Crystal & Symmetry & System & Theory & Remark & Result \\
\hline
Co2Pt2NiAl5 & Amm2 & +2.4% uniaxial strain along [010], other dimensions held & r2SCAN meta-GGA & - & DOS within ~0.2 eV of E$_F$ 0.404 states/eV per atom; electron spin polarization in an energy window around E$_F$ -14.39 % \\
C4H7BrClNS2 & Cc & at 2 GPa & rVV10 & - & computed band gap 1.95 eV \\
Zr$_2$RuGe$_2$ & No. 127 & - & MACE-MPA-0 (machine-learned potential) & doubtful: it relaxed to a cell whose proportions differ from the given one's by over 8% & average volume per atom 17.5 Å³ per atom \\
Cu$_2$HgSiSSe$_3$ & No. 8 & - & DFT (PBEsol) & without LO-TO splitting & highest phonon wavenumber at q = 0 (without LO–TO splitting) 456 1/cm \\